DFT results

interstitial H near the GeO<sub>2</sub>/Ge(110) interface (distance to interface 2 = 1.3 Å, in a-GeO<sub>2</sub>, CN(O) = 1 at q = +1, CN(O) = 1 at q = -1) was studied in r2SCAN meta-GGA (remark: one site in one model; one charge is only metastable; its rebonding leaves an atom further out short of a bond; the H stays a proton, with its electrons on the stack's own atoms; the same calculation in HSE06 missed its lab check), where its transition level above valence band of Ge (+1/0) equals 0.64 eV.